Calculated properties

Crystal & Space group & System & Method & Remark & Work function [eV] \\
\hline
cubic MgLaZnIn & F-43m & (110) surface plane, 5.1 Å film & r2SCAN+SOC & - & 3.30 \\
hexagonal Ca₃IrIn₃Ge₂ & P-62m & (10-10) surface plane, 19.0 Å film & optB88-vdW & - & 2.81 \\
Co4Pd & R-3m & (10-11) surface, 6.6 Å film & optPBE-vdW & - & 4.85 \\
tetragonal TiCuGeSi & P4/nmm & (100) surface plane, 10.8 Å film & DFT (r2SCAN) & - & 4.63 \\
tetragonal Au₈Cu & I4/mmm & (001) surface plane, 3.9 Å film & r2SCAN+D3(BJ) & - & 5.15 \\
NbMoS2Se2 & - & sheet & DFT (r2SCAN) & doubtful & 5.70 \\
monoclinic Sr₃Mg₂Al₄ & C2/m & (110) surface plane, 8.8 Å film & hybrid DFT (HSE06) & - & 3.02 \\
yttrium monosulphide & - & (001)-oriented film, about 11 Å thick, with Gd for the outermost Y & hybrid DFT (HSE06) & doubtful: this k-mesh is coarse for a metal & 1.93 \\